At the PBEsol ΔSCF on r²SCAN+rVV10 geometries level, a surface Cu atom (bonded to 9 Cu, and to P of the adsorbate; 0.1 Å below the adsorbate-free surface's top heavy atom; one of 2 alike) beside reacted PCl3 (split into P (on Cu) and 3 × Cl (on Cu)) on adsorbate-free Cu(111) (coverage 1.14 per nm²) (remark: its lab check passed, but had no case like this; other products may be lower) shows a core-level Cu 2p3/2 binding energy (from the Fermi level, calibrated to one measured line) of 933.02 eV and a core-level Cu 2p3/2 binding-energy shift (relative to the substrate's own line) of 0.20 eV.